Simulation summary

## gaseous CO
ωB97X-D3(BJ) results
dipole moment: 0.09 D

## isolated neutral In–Bi diatomic system, lowest state found, a positive value means Bi is the positive end of the dipole
scalar-relativistic r2SCAN results
dipole moment (1.5 Å apart): -0.54 D
dipole moment (1.6 Å apart): -0.80 D
dipole moment (1.8 Å apart): -1.28 D
dipole moment (2 Å apart): -1.70 D
dipole moment (2.2 Å apart): -0.61 D
dipole moment (2.4 Å apart): -1.01 D

## gaseous CH3Si(CH3)2SiH3
ωB97X-D3(BJ) results
dipole moment: 1.33 D

## isolated neutral Kr–Cs diatomic system, lowest state found, a positive value means Cs is the positive end of the dipole
scalar-relativistic r2SCAN results
dipole moment (2.2 Å apart): 0.20 D
dipole moment (2.4 Å apart): -0.12 D
dipole moment (2.6 Å apart): -0.61 D
dipole moment (2.8 Å apart): -1.05 D
dipole moment (3 Å apart): -1.36 D
dipole moment (3.25 Å apart): -1.57 D

## gaseous In(allyl)
PBE0-D3(BJ) results
dipole moment: 0.72 D
HOMO energy: -5.64 eV
computed HOMO-LUMO gap: 4.09 eV
zero-point energy: 178.8 kJ/mol
standard entropy at 298 K: 316 J/(mol K)
harmonic wavenumber of the strongest infrared band: 817 cm-1

## gaseous Ba(C2H12B2N)2(dme) (C2H12B2N has SMILES [BH3-][N+]([BH3-])(C)C), from the crystal with space group P21/c, 4 formula units per primitive cell
rev-vdW-DF2 results
dipole moment: 6.13 D
mean Ba-O bond length: 2.784 Å
mean Ba-B bond length: 3.098 Å

## gaseous SiH(NEt2), name: (diethylamido)hydridosilicon
ωB97M-V without VV10//ωB97X-D3(BJ) results
dipole moment: 2.21 D

## isolated neutral O–In diatomic system, lowest state found, a positive value means In is the positive end of the dipole
scalar-relativistic r2SCAN results
dipole moment (0.5 Å apart): -1.60 D
dipole moment (0.6 Å apart): 2.01 D
dipole moment (0.7 Å apart): -1.52 D
dipole moment (0.8 Å apart): -1.73 D
dipole moment (0.9 Å apart): -1.56 D
dipole moment (1 Å apart): -3.66 D